## As3 Be4 K1 in P4/mmm, neutral vacancy on the As sublattice (V_As) (8-fold site), 32-atom cell
r²SCAN results
mean outward relaxation of the nearest neighbours around the defect: -0.136 angstrom
largest atomic shift in the host crystal: 0.166 angstrom

## Au1 Ba2 Cu1 in Amm2, neutral vacancy on the Ba sublattice (V_Ba) (6-fold site), 24-atom cell
r²SCAN results
mean outward relaxation of the nearest neighbours around the defect: 0.119 angstrom
largest atomic shift in the host crystal: 0.250 angstrom

## Mo3 S4 Se6 W2 in Cm, neutral S-on-Se antisite (S_Se) (site 6 of 6), 30-atom cell
r2SCAN+D3(BJ) results
mean outward relaxation of the nearest neighbours around the defect: -0.007 angstrom
largest atomic shift in the host crystal: 0.048 angstrom

## Al1 Pd1 Pt2 in Fmmm, neutral vacancy on the Pt sublattice (V_Pt) (12-fold site), 32-atom cell
r²SCAN results
mean outward relaxation of the nearest neighbours around the defect: -0.030 angstrom
largest atomic shift in the host crystal: 0.061 angstrom

## MgIrRhAl in F-43m, neutral Al vacancy, 32-atom cell
r²SCAN results
mean outward relaxation of the nearest neighbours around the defect: 0.007 angstrom
largest atomic shift in the host crystal: 0.033 angstrom

## Hf3TaRu2 in P4/mmm, neutral Ta vacancy, 24-atom cell
GGA-PBEsol results
mean outward relaxation of the nearest neighbours around the defect: -0.020 angstrom
largest atomic shift in the host crystal: 0.062 angstrom

## In12 Mg1 Sn3 in P4/mmm, neutral Sn-on-In antisite (Sn_In) (site 4 of 5), 32-atom cell
GGA-PBEsol results
mean outward relaxation of the nearest neighbours around the defect: 0.006 angstrom
largest atomic shift in the host crystal: 0.090 angstrom

## LaY3Ni8 in Cm, neutral Ni vacancy (site 3 of 4), 36-atom cell
r²SCAN results
mean outward relaxation of the nearest neighbours around the defect: 0.063 angstrom
largest atomic shift in the host crystal: 0.270 angstrom

## Cu3 In1 O2 in Pccm, neutral vacancy on the O sublattice (V_O), 24-atom cell
r²SCAN results
mean outward relaxation of the nearest neighbours around the defect: -0.201 angstrom
largest atomic shift in the host crystal: 0.894 angstrom

## Cd3ZnSe3Te in Pm, neutral Zn-on-Cd antisite (site 1 of 3), 32-atom cell
HSE results
mean outward relaxation of the nearest neighbours around the defect: -0.149 angstrom
largest atomic shift in the host crystal: 0.151 angstrom

## As1 In8 P6 Sb1 in Pm, neutral vacancy on the P sublattice (V_P) (site 2 of 6), 32-atom cell
r²SCAN results
mean outward relaxation of the nearest neighbours around the defect: -0.183 angstrom
largest atomic shift in the host crystal: 0.860 angstrom

## Ga1 In7 Se5 Te3 in P3m1, neutral vacancy on the Se sublattice (V_Se) (site 3 of 5), 48-atom cell
r2SCAN+D3(BJ) results
mean outward relaxation of the nearest neighbours around the defect: -0.334 angstrom
largest atomic shift in the host crystal: 0.522 angstrom

## In1 Nb1 O4 in Pnc2, neutral In-on-Nb antisite (In_Nb), 24-atom cell
HSE results
mean outward relaxation of the nearest neighbours around the defect: 0.197 angstrom
largest atomic shift in the host crystal: 0.243 angstrom

## Pb4 S3 Se3 Sn2 in Pmm2, neutral vacancy on the S sublattice (V_S) (site 1 of 3), 24-atom cell
r²SCAN results
mean outward relaxation of the nearest neighbours around the defect: -0.072 angstrom
largest atomic shift in the host crystal: 0.394 angstrom

## Al2 Cu1 Pt2 Ru1 in P-4m2, neutral Cu-on-Pt antisite (Cu_Pt), 24-atom cell
r²SCAN results
mean outward relaxation of the nearest neighbours around the defect: -0.050 angstrom
largest atomic shift in the host crystal: 0.134 angstrom

## C1 Cr1 N4 Ti4 in R-3m, neutral N-on-C antisite (N_C), 40-atom cell
r²SCAN results
mean outward relaxation of the nearest neighbours around the defect: 0.009 angstrom
largest atomic shift in the host crystal: 0.023 angstrom

## Al4 C1 N2 O1 in I-42m, neutral vacancy on the C sublattice (V_C), 40-atom cell
r²SCAN results
mean outward relaxation of the nearest neighbours around the defect: -0.085 angstrom
largest atomic shift in the host crystal: 0.140 angstrom

## S8 Sc6 Zr1 in Fm-3m, neutral Zr-on-Sc antisite (Zr_Sc), 30-atom cell
r²SCAN results
mean outward relaxation of the nearest neighbours around the defect: 0.022 angstrom
largest atomic shift in the host crystal: 0.027 angstrom

## Pd6 W1 Zn1 in P4/mmm, neutral vacancy on the W sublattice (V_W), 32-atom cell
r²SCAN results
mean outward relaxation of the nearest neighbours around the defect: 0.027 angstrom
largest atomic shift in the host crystal: 0.065 angstrom

## CdZnSSe in Pm, neutral Se vacancy (site 2 of 4), 32-atom cell
r²SCAN results
mean outward relaxation of the nearest neighbours around the defect: -0.218 angstrom
largest atomic shift in the host crystal: 0.813 angstrom

## Cr2 Fe1 Pt9 in P4/mmm, neutral Pt-on-Cr antisite (Pt_Cr), 48-atom cell
r²SCAN results
mean outward relaxation of the nearest neighbours around the defect: 0.030 angstrom
largest atomic shift in the host crystal: 0.035 angstrom

## Zr10FeSb5 in C2, neutral Sb vacancy (next to 2 Fe and 8 Zr), 32-atom cell
r²SCAN results
mean outward relaxation of the nearest neighbours around the defect: -0.093 angstrom
largest atomic shift in the host crystal: 0.129 angstrom

## C1 Co2 Mg1 Rh1 in P4/mmm, neutral Mg-on-Rh antisite (Mg_Rh), 30-atom cell
GGA-PBEsol results
mean outward relaxation of the nearest neighbours around the defect: 0.056 angstrom
largest atomic shift in the host crystal: 0.084 angstrom

## Al6 As3 P1 Sb2 in P3m1, neutral vacancy on the P sublattice (V_P), 48-atom cell
r²SCAN results
mean outward relaxation of the nearest neighbours around the defect: -0.352 angstrom
largest atomic shift in the host crystal: 1.118 angstrom

## MgCd2ZnO4 in P1, neutral Zn vacancy, 32-atom cell
r²SCAN results
mean outward relaxation of the nearest neighbours around the defect: 0.274 angstrom
largest atomic shift in the host crystal: 0.347 angstrom

## In2 Mg1 Ni1 Rh4 in P4/mmm, neutral Ni-on-Mg antisite (Ni_Mg), 32-atom cell
r²SCAN results
mean outward relaxation of the nearest neighbours around the defect: -0.052 angstrom
largest atomic shift in the host crystal: 0.052 angstrom

## Ag1 S2 Y1 in P3m1, neutral S-on-Ag antisite (S_Ag), 36-atom cell
r²SCAN results
remark: doubtful: a label or description may not fit the structure that was computed
mean outward relaxation of the nearest neighbours around the defect: -0.140 angstrom
largest atomic shift in the host crystal: 1.152 angstrom

## Hf3 S4 Se4 Ta1 in Cm, neutral vacancy on the Se sublattice (V_Se) (site 1 of 4), 24-atom cell
r2SCAN+D3(BJ) results
mean outward relaxation of the nearest neighbours around the defect: -0.023 angstrom
largest atomic shift in the host crystal: 0.069 angstrom

## Mg1 Ni1 O3 in R-3, neutral Mg-on-Ni antisite (Mg_Ni), 40-atom cell
GGA-PBEsol results
mean outward relaxation of the nearest neighbours around the defect: 0.138 angstrom
largest atomic shift in the host crystal: 0.168 angstrom

## Nb1 Ni2 Si4 Ti1 in P4mm, neutral vacancy on the Nb sublattice (V_Nb), 32-atom cell
r²SCAN results
mean outward relaxation of the nearest neighbours around the defect: -0.046 angstrom
largest atomic shift in the host crystal: 0.090 angstrom

## C1 S1 Sc2 in R-3m, neutral vacancy on the C sublattice (V_C), 28-atom cell
r²SCAN results
mean outward relaxation of the nearest neighbours around the defect: 0.144 angstrom
largest atomic shift in the host crystal: 0.148 angstrom

## Al2 As5 B1 Ga2 in Cm, neutral vacancy on the Al sublattice (V_Al) (site 1 of 2), 30-atom cell
r²SCAN results
mean outward relaxation of the nearest neighbours around the defect: -0.158 angstrom
largest atomic shift in the host crystal: 0.291 angstrom